DFT results

crystal & symmetry & system & functional & remark & result & expt. \\
\hline
Cs$_{2}$PoCl$_{2}$Br$_{4}$ & I4/mmm & - & GGA-PBEsol & - & formation energy -1.36 eV per atom & - \\
CrRh$_{2}$Sn & I4/mmm & neutral Rh on the Sn site, 32-atom cell & AM05 & doubtful: the average over energy may be far from the value at the Fermi level itself, and can even change the other way & density of states within about 0.4 eV of the Fermi level 0.827 states/eV per atom & - \\
orthorhombic copper germanide & - & - & GGA-PBEsol & - & formation energy -0.04 eV per atom & - \\
TiWCo3Al3 & P-4m2 & neutral Co vacancy (next to 4 Al, 4 Co and 4 W), 32-atom cell & r²SCAN+rVV10 & - & density of states within about 0.4 eV of the Fermi level 0.591 states/eV per atom; spin polarisation near the Fermi level -17.51 %; net spin moment of the cell 22.24 μB; largest spin moment on one atom 1.825 μB & - \\
MnRu5 & Amm2 & - & GGA-PBEsol & - & theoretical band gap 0.00 eV & - \\
WCoGe & P31m & Sn dopant on a Ge site (9-fold site), 1 in 9 & PBEsol+DMFT & - & largest lasting moment of a d shell in the paramagnet 0.329 μB; largest instantaneous moment of a d shell 1.438 μB & - \\
Hf$_{2}$TiSiC$_{4}$ & P3m1 & - & r²SCAN & - & mean electron effective mass 0.53 electron masses & - \\
Sc$_{2}$S$_{3}$ (scandium(III) sulfide) & Fddd & Nb dopant on a Sc site (site 1 of 2), 1 in 16 & HSE & - & theoretical widest gap near the Fermi level 0.798 eV; theoretical gap between filled and empty levels 0.728 eV; net spin moment of the cell 2 μB; largest spin moment on one atom 1.198 μB & undoped Sc2S3 (Fddd): band gap 2.8 eV \\
TiNi2Cu & P4/mmm & (110) surface, 10.7 Å film & HSE12 & - & theoretical band gap 0.00 eV & - \\
ZrV2O7 & Pa-3 & Ti substituting for V, 1 in 8 & HSE & - & theoretical widest gap near the Fermi level 2.853 eV; net spin moment of the cell 1 μB; largest spin moment on one atom 0.274 μB & undoped ZrV2O7 (Pa-3): optical gap 2.05 eV (ceramic, 298 K, UV-vis absorption) \\
Ti$_{3}$PtC$_{2}$ & P6$_{3}$/mmc & neutral C self-interstitial, 48-atom cell & r²SCAN+SOC & - & density of states within about 0.4 eV of the Fermi level 0.469 states/eV per atom & - \\
Zr$_{2}$AuAg & P4mm & - & r²SCAN+SOC & - & density of states within about 0.4 eV of the Fermi level 0.507 states/eV per atom & - \\
Te$_{2}$AsPS & C2/m & - & DFT-LDA & doubtful: the cell and its end members may not have kept one structure & energy of mixing from Te2As2S and Te2P2S in the R-3m structure 9.079 meV/atom & - \\
Mg$_{7}$Sc & Fm$\bar{3}$m & neutral Sc vacancy, 64-atom cell, Sc-rich & r²SCAN-L & doubtful: it includes the strain energy of another functional's geometry & formation energy 1.09 eV & - \\
(100) GeSiCSn surface & Pmm2 & 5.4 Å film & r²SCAN+SOC & doubtful: it includes the strain energy of another functional's geometry & surface energy 0.93 J/m² & - \\
CaY$_{2}$Te$_{3}$ & P$\bar{3}$m1 & I dopant on a Te site (next to 3 Ca and 3 Y), 1 in 27 & r²SCAN+SOC & - & density of states within about 0.4 eV of the Fermi level 0.391 states/eV per atom & - \\
Pb2HgO2Cl2 & C2/m & - & rev-vdW-DF2 & - & theoretical band gap 2.21 eV & - \\
MgCd6Se3Te4 & R3m & - & DFT-LDA & - & theoretical gap between filled and empty levels 0.113 eV & - \\
TaNb5Co4Cu2 & I4/mmm & - & r²SCAN & - & formation energy 0.06 eV per atom & - \\
Ni2CuAl4 & R3m & neutral Al vacancy (site 1 of 4), 28-atom cell & TM & - & density of states within about 0.4 eV of the Fermi level 0.518 states/eV per atom & - \\
ScHf$_{2}$B$_{6}$ & P$\bar{3}$1m & neutral Sc on the Hf site, 27-atom cell & rMS-RPBEl & doubtful & density of states within about 0.4 eV of the Fermi level 0.200 states/eV per atom & - \\
RbCa2Cl5 & Immm & neutral Cl vacancy (3-fold site), 32-atom cell & r²SCAN+D4 & - & theoretical widest gap near the Fermi level 3.800 eV; theoretical gap between filled and empty levels 0.770 eV & - \\
Ba$_{2}$CoGe$_{2}$O$_{7}$ & P$\bar{4}$2$_{1}$m & - & PBEsol+DMFT & - & largest lasting moment of a d shell in the paramagnet 2.876 μB; largest instantaneous moment of a d shell 2.898 μB & - \\
ordered Cs$_{0.5}$Rb$_{0.5}$Cd$_{0.5}$Hg$_{0.5}$Sb & P3m1 & Ga dopant on a Hg site, 1 in 4 & HSE & doubtful: it includes the strain energy of another functional's geometry & substitution energy 0.64 eV & - \\